CdZnTeSe (R3m) by r2SCAN+rVV10 => lattice thermal conductivity along the a axis at 300 K from the Boltzmann transport equation with r2SCAN 7.02 W/mK, κ_L along b at 300 K (r2SCAN, phonon BTE) 7.02 W/mK, κ_L along c at 300 K (r2SCAN-BTE) 6.23 W/mK, Λ_50 at 300 K (phonon BTE, r2SCAN) 102.3 nm, mean κ_lat at 300 K with no phonon–isotope scattering (r2SCAN phonon BTE) 6.91 W/mK, proportion of heat-carrying phonon scattering due to four-phonon interactions in an r2SCAN BTE calculation at 300 K 20.8 %
Ca2VO3 (P-3m1) by r2SCAN+U => heat of formation -2.9 eV/atom
SrAuO2 (C2/m) by r²SCAN => incompressibility 92 GPa
Ca5Al2Bi6 (Pbam) by r2SCAN+rVV10 => shear elastic modulus 23 GPa, elastic modulus 58 GPa
Bi2O2(SO3) (Pc) by HSE06 => computed band gap 4.0 eV
(310)-oriented Sc5As2 surface (C2/c) by r²SCAN => electron work function 3.4 eV
Li2HgSiSe4 (I-42m) by r²SCAN => atomic volume 24 A^3/atom
CaY3 (P-6m2) by r2SCAN+rVV10 => theoretical density 3.65 g/cm^3, energy relative to competing phases 40 meV atom⁻¹, cohesive energy per atom 3.77 eV/atom, electronic density of states at the Fermi level N(E_F) 0.73 per eV per atom
Ruddlesden-Popper Sr2NdMn2O7 by r²SCAN (remark: 4f moments left out; the magnetic order is undecided) => maximum local magnetic moment 2.93 μ_B, μ_0M_s 0.55 T, abs(P(E_F)) 100 %, energy advantage of parallel spin alignment over the best alternative arrangement 4 meV per magnetic atom
CuBeGaSe3 (Cm) by Boltzmann equation in r2SCAN => coherence fraction κ_C/(κ_P + κ_C) at 300 K from r2SCAN BTE calculations 0.66 %, κ_ph anisotropy (most conductive over least conductive direction) at T = 300 K in r2SCAN 1.33, lowest directional κ_L at 300 K (r2SCAN) 9.16 W/mK, mean relative phonon linewidth at 300 K (r2SCAN) 1.3 %, Tr(κ_L)/3 at 300 K from DFT (r2SCAN) and the Boltzmann transport equation 10.59 W/mK
Ag2HgSiSe4 (Pc) by r2SCAN+rVV10 => magnetic moment 0.0 μB/atom
CuCd2GaTe4 (I-4), wavelength: 470, thickness: 500, diameter: 20, bias: 1.2, gap: HSE06, bands: semilocal by a photodiode's simulation (drift-diffusion, with HSE06's gap and AMSET on r2SCAN's bands) => photodiode quantum efficiency (QE) at 470 nm 100 %, saturation photocurrent density 7346.4 A/cm²
AlGeTe3 (P-31m) by an independent-particle absorption spectrum (r2SCAN, shifted to HSE06's gap) => computed offset of the absorption edge above E_g 0.31 eV, birefringence at 589 nm 0.921, refractive index at 589 nm 4.20
MgMo2O4 (Fd-3m), bands: r2scan by r²SCAN => frontier d-electron bandwidth W 3.20 eV, largest transfer integral within the frontier d-band manifold 0.516 eV, frontier d-level spread 0.18 eV
Mg2Ge2Sb3P (C2), temperature: 300 by Boltzmann equation in the hybrid HSE06 => HSE06-BTE ⟨κ_l⟩ at 300 K 8.13 W/mK, lattice contribution to the thermal conductivity at 300 K, minimized over direction (Boltzmann equation, HSE06 hybrid functional) 7.43 W/mK, κ_L,max/κ_L,min at 300 K (HSE06, BTE) 1.15, average fractional linewidth Γ/ω at T = 300 K from the HSE06 phonon BTE 1.00 %, κ_C/(κ_P + κ_C) at 300 K (phonon BTE, HSE06) 0.68 %
MgCdZn2Te4 (I-42m) by AMSET without the carriers' screening of phonons (r2SCAN's bands fitted to HSE06's, with spin-orbit coupling) => ratio of POP to total scattering rate for holes in the pristine crystal at T = 900 K 93 %, thermoelectric power factor (PF) anisotropy ratio, best/worst axis, with hole doping optimized for the best axis (AMSET, T = 900 K) 1.1, (S²σ)_max for hole doping along the highest-PF axis (AMSET, T = 900 K) 14.6 μW/(cm K²), p-type conductivity at p = 10¹⁹ cm⁻³ and 900 K (AMSET) 19 S/cm, μ_p from AMSET at 900 K and 10¹⁹ holes/cm³ 12 cm² V⁻¹ s⁻¹